Calculated properties

[PBE] In₂PAs in P4̄m2, #115 (remark: doubtful: it includes the strain energy of another functional's geometry): energy per atom referenced to the P3m1 structure = -7.84 meV per atom
[PET-OMat-S (machine-learned potential)] InGa2AlSb4 in Pmm2: incompressibility = 42 GPa
[PBE] SnGeO₄, 2D sheet, +1.6% uniaxial strain along a shortest lattice vector, other dimensions held: VBM depth below vacuum = 8.26 eV
[HSE06] GaAl₂Sb₂As in P3m1, #156, +2% biaxial strain in the (10-10) plane (remark: doubtful: the step to a band edge, which was taken from another method's bands, may not hold here): calculated energy gap = 0.20 eV
[PBE+D3(BJ)] Mg₃Cd₃S₅Se in P3m1, #156 (remark: doubtful: it includes the strain energy of another functional's geometry): enthalpy of formation = -1.08 eV atom⁻¹
[HSE03] SnVGe₂ in P4̄m2, #115: largest local spin magnetic moment μ_spin = 1.481 μ_B
[PBE+D3(BJ)] NbSnS4 in P2/m, -1.5% uniaxial strain along [010]: DOS near E_F (about ±0.2 eV) = 0.422 states/eV per atom, uniaxial stress (+ tensile, − compressive) = -1.713 GPa
[SevenNet-l3i5 (machine-learned potential)] Cd5PbSe6 in P-3m1: average volume per atom = 24.7 Å³ per atom